| formula | symmetry | system | functional | remark | result |
|---|---|---|---|---|---|
| hexagonal tin monocarbide | P6_3mc | neutral C vacancy (site 2 of 3), calculated in a cell of 36 atoms | DFT (PBEsol) | - | average nearest-neighbor outward relaxation at the defect site -0.097 Å; maximum host-atom displacement Δr_max 0.100 Å |
| In2TeSe | Cm | - | PBEsol+D3 | doubtful: the gap is so narrow that the bands may be crossed or inverted | computed minimum direct energy gap 0.132 eV |
| rhombohedral GaAlO3 | R-3 | - | DFT (PBE) | - | cell parameter a 4.932 Å; lattice parameter c 13.41 Å; mass per unit volume 5.104 g/cm^3; average distance from each atom to its closest neighbor 1.899 Å; shortest interatomic contact 1.890 Å |
| trigonal Co2Cu | P-3m1 | - | SevenNet-0 (machine-learned potential) | - | heat of formation 0.06 eV atom⁻¹ |
| FePtNi2 | Pmmm | (110) surface, 8.3 Å film | vdW-DF-cx | - | density of states within about 0.2 eV of the Fermi energy 1.087 states/eV per atom; spin polarization ratio near the Fermi energy -56.34 %; maximum local spin moment 3.003 μ_B |
| monoclinic GeBiTe2 | P2/m | (110) slab, 6.2 Å thick film | DFT (PBE) | doubtful | WF 4.28 eV |
| triclinic Sn3Si3Ge2 | P1 | - | DFT (PBE) | - | heat of formation 0.25 eV atom⁻¹ |
| TiAl3-type Pd3In | - | - | DFT (PBEsol) | - | mean Fermi velocity ⟨vF⟩ 6.181 10⁵ m/s |
| trigonal GaAlP2 | P3m1 | - | r2SCAN meta-GGA | - | cell parameter a 3.855 Å; lattice parameter c 6.349 Å |
| orthorhombic TiNiSi | - | (100) slab, 6.2 Å thick film | DFT (PBEsol) | - | WF 4.44 eV |
| monoclinic Ga2Al3P4As | Cm | - | DFT (PBEsol) | - | cell parameter a 12.89 Å; lattice parameter b 3.888 Å; lattice parameter c 9.526 Å |
| cubic Ni2AgSn | Fm-3m | Li atom occupying a Ni lattice site, 1 in every 16 substituted | DFT (PBE) | - | density of states within about 0.4 eV of the Fermi energy 0.563 states/eV per atom |